## LiTcF6 [Fm-3m], neutral F vacancy, 32-atom cell, from the pure elements
PBEsol results
E_f: 4.01 eV

## BaCaSn2O6 [Pmn21], N substituting for O (site 1 of 4), 1 in 24
LDA results
remark: doubtful: it includes the strain energy of another functional's geometry
substitution energy E_sub: 4.90 eV

## Al3GaIn2Sb6 [P-4m2], neutral antimony-on-indium antisite (SbIn), 24-atom host supercell, chemical potentials taken from the elemental phases
PET-OMAD-S (machine-learned potential) results
E_f: 1.16 eV

## Cu6Zn (10-11) [R-3], 8.5 Å thin film
vdW-DF3-opt2 results
E_vac − E_F: 4.58 eV

## Ga4N3P [I-42m], neutral phosphorus-on-nitrogen antisite (PN) (site 2 of 2), 32-atom host supercell, chemical potentials taken from the elemental phases
WC results
remark: doubtful: it includes the strain energy of another functional's geometry
E_f: 2.00 eV

## CaHfNi2 (110) [P4/mmm], 9.1 Å thin film
r2SCAN results
remark: doubtful
density of states within about 0.2 eV of the Fermi energy: 0.669 states/eV per atom

## In8Sr [I4/mmm], neutral strontium self-interstitial (Sr_i), 27-atom supercell, In-rich conditions
PET-OMat-S (machine-learned potential) results
remark: doubtful: the cells may differ in a second way, such as a distortion that only some of them made, so their differences needn't come from the stated change
E_f: 0.74 eV

## Ru4ScSn3 [I4/mmm]
HSE06 results
remark: doubtful
density of states within about 0.4 eV of the Fermi energy: 0.176 states/eV per atom

## ScCo2BSi [I4mm]
rev-vdW-DF2 results
density of states within about 0.2 eV of the Fermi energy: 0.398 states/eV per atom

## Li3CuCl4 [R3m], O substituting for Cl (site 4 of 4), 1 in 16
r2SCAN+rVV10 results
calculated maximum bandgap in the neighbourhood of the Fermi energy: 2.733 eV
calculated occupied-unoccupied gap: 0.000 eV

## Ca2O3Y [C2/m]
HSE06 results
atomic volume: 13.7 Å3/atom

## AuCu2SiS4 [I-42m], (100) surface, 5.4 Å film
r2SCAN+SOC results
density of states within about 0.2 eV of the Fermi energy: 0.854 states/eV per atom

## AlGe2La (001) [Cmcm], 11.8 Å thin film
LDA results
E_vac − E_F: 3.72 eV

## C2MoU [Pnma]
rVV10 results
density of states within about 0.4 eV of the Fermi energy: 0.993 states/eV per atom

## Ni2Pd (10-10) [P-3m1], 9.0 Å thin film
r2SCAN results
mean nearest-neighbour distance: 2.457 Å
distance between the top and bottom atomic planes of the slab: 8.509 Å
shortest interatomic contact: 2.376 Å

## Ca2N2Sr [P-3m1]
PBEsol results
direction-averaged hole mass m_h (harmonic mean): 1.427 m_e
isotropic shear modulus μ (Hill approximation): 30.37 GPa
E_VRH: 79.49 GPa
elastic modulus C11: 127.0 GPa
elastic modulus C12: 53.71 GPa

## AlMo2Ti (110) [F-43m], 11.0 Å thin film
vdW-DF-cx results
density of states within about 0.2 eV of the Fermi energy: 0.743 states/eV per atom

## calcium peroxide (CaO2) [Immm], (001)-oriented surface, 11.4 Å thin film
HSE06 results
calculated bandgap: 3.97 eV

## CdPo [F-43m], (110) surface, 11.8 Å film
r2SCAN+D3(BJ) results
E_vac − E_VBM: 5.05 eV

## BiN2STi4 (11-20) [P-6m2], 6.4 Å thin film
PBEsol results
E_vac − E_F: 3.77 eV

## Ti4Co7Ge6 [Im-3m], Sc substituting for Ti, 1 in 8
PBEsol+DMFT results
largest screened d-shell local moment in the paramagnetic phase: 0.136 μB
highest instantaneous on-site magnetic moment of the d electrons: 1.610 μB

## H4CdCN2OCl2 [P-1], tellurium substitutional on chlorine (TeCl) (2-fold site), site fraction 1/8
rVV10 results
calculated maximum bandgap in the neighbourhood of the Fermi energy: 2.070 eV
calculated occupied-unoccupied gap: 0.359 eV

## BaIn2PdPt [P4/nmm], neutral palladium monovacancy (VPd), 30-atom supercell
rev-vdW-DF2 results
density of states within about 0.4 eV of the Fermi energy: 0.576 states/eV per atom

## GaRh3 (111) [Pm-3m], 8.8 Å thin film
HSE12s results
calculated bandgap: 0.00 eV